Computed values

Task: estimate the ωB97M-V//r²SCAN+rVV10 result for the reaction AlCl3* → Al vacancy + AlCl3(g) at a top Al atom (originally bonded to 3 O and 3 F) on fluorinated α-Al2O3(0001) with 15.3 F/nm² (1.37 nm² cell) (remark: not checked against measurements; a state may be metastable).
Answer: etch product desorption energy 1.68 eV

Q: What does r2SCAN meta-GGA give for an O atom (bonded to 1 In, 1 Ga and 2 Zn at 1.91 to 2.25 Å) in amorphous In-Ga-Zn oxide (In:Ga:Zn = 1:2:1) (defect-free, quenched sample 1) (remark: such values missed their lab check; a learned potential made the glass)?
A: The ¹⁷O NMR quadrupolar coupling parameter C_Q is 1.99 MHz and the EFG asymmetry parameter η is 0.45.

Q: What does harmonic transition-state theory on rev-vdW-DF2 give for the reaction TiCl* → Ti* + Cl* on Si-terminated C49-TiSi2(021) (axes a < c < b) (remark: this method missed its lab check on barriers; the surface itself rearranges)?
A: The log10 of the rate constant of the forward reaction in s⁻¹ at 200 °C is -0.9, the log10 of the rate constant of the forward reaction in s⁻¹ at 300 °C is 1.4, the log10 of the rate constant of the forward reaction in s⁻¹ at 400 °C is 2.9 and the log10 of the reverse rate coefficient in s⁻¹ per surface site at 300 °C, for unit coverages of the reacting species is 8.0.

Task: estimate the r2SCAN meta-GGA result for nitrogen hopping between interstitial positions in fcc Ir in Fm-3m (path: the lowest for long-range travel).
Answer: migration energy ΔE_m 2.30 eV

Task: estimate the PBEsol ΔSCF on r²SCAN+rVV10 geometries result for a C atom (in C6H6N; bonded to H and 2 C, and to 2 Mo of the surface; one of 2 alike) of the adsorbed product of the step aniline → NHPh* + H* (aniline dissociates at a bond to H) on bare Mo(110) (coverage 0.89 per nm²) (remark: its lab check passed, but had no case like this; the product may have lower forms).
Answer: carbon 1s electron binding energy below the Fermi level after calibration against a single experimental peak 284.68 eV

Task: estimate the r²SCAN on HSE06 geometries result for a manganese dopant on a gallium site in wurtzite GaN (charge 0, spin 2, about C3v symmetry, nucleus: Mn with 4 N at 1.91 to 2.01 Å, part of the defect and with the most spin) (remark: not checked against measurements).
Answer: nuclear quadrupole coupling constant of ⁵⁵Mn 101 MHz

Q: What does PBE0-D3(BJ) on r²SCAN+rVV10 geometries give for the reaction Si-O + H2O → Si-OH + H-O of one molecule with one Si-O bond in SiO2 in a low-density amorphous state (at one 1.63 Å bond picked for a low transition state and for a low product, with the attacked Si bonded to 4 O, and the leaving O to 2 Si at an angle of 160° to the bond) (remark: the same calculation in r2SCAN+rVV10 missed its lab check on reaction energies; the glass is a bond-switching model)?
A: The product-state energy with the free molecule plus empty glass as the zero of energy (negative = more stable) is -0.56 eV.

Task: estimate the HISS result for O vacancy with 2 added H atoms near the amorphous Al2O3/amorphous InGaZnO4 interface (6.4 Å into the amorphous InGaZnO4 from interface 1) (remark: one site in one model; includes a wider rearrangement of the stack; not checked against measurements).
Answer: −ΔE for the capture of 2 free H atoms, E_F at the CBM of a-InGaZnO4 5.50 eV